Computed values

formula & system & theory & remark & result \\
\hline
the reaction Rh(C2H4)2(acac)* → Rh(CH3C(O)CHC(CH2)O)(C2H4)2* + H* on Rh(111) precovered with 7.6 CO per nm² & 1.57 nm² cell, acac: acetylacetonate & r2SCAN+rVV10//rev-vdW-DF2 & the same calculation in rev-vdW-DF2 missed its lab check on clean surfaces' barriers; any barrier to entering the layer is left out; the slab's lower magnetic state isn't used & transition-state level on the energy profile, with the gas-phase reactant as zero -1.98 eV \\
thermal atomic layer deposition of tungsten on tungsten (110) by alternating exposures to first W((CH$_3$)$_3$CN)2(N(CH$_3$)$_2$)2 and then Si$_2$H$_6$ & doses: 10 Pa for 2 s then 100 Pa for 10 s, with 5 s purges & a mean-field microkinetic model on rev-vdW-DF2 (worse than guessing on published processes) & this model missed its lab check; the model has no sink for the precursor's carbon, so any that stays limits growth; no growth of W, with solid Si3N4 favoured; that may be false, as this functional puts deposition too far uphill & net W growth per cycle at 300 °C 0.00 atoms/nm² \\
Si(100)-(2×1) slab with one OH at the same end of every dimer in a row and one H at the opposite end & surface O atom (bonded to H and Si, and to Ti of the adsorbate; donating an H bond to O; 0.1 Å above the adsorbate-free surface's top heavy atom) beside intact adsorbed TiI4, adsorbed at a surface density of 0.85 × 10¹⁴ per cm² & HSE06 ΔSCF on r2SCAN+rVV10 geometries & its lab check passed, but had no case like this; the surface is metastable, as it has a lower form & O 1s BE (vs. E$_{vac}$ of the adsorbate-free surface, one-point calibration to experiment) 537.01 eV \\
amorphous ternary oxide containing indium and zinc in a mole ratio of 5 to 1 & In atom (bonded to 6 O at 2.12 to 2.30 Å), pristine, quenched model 6 & r2SCAN with semicore states & such values missed their lab check, which had only other elements; a learned potential made the glass & C_Q(¹¹⁵In) 142 MHz \\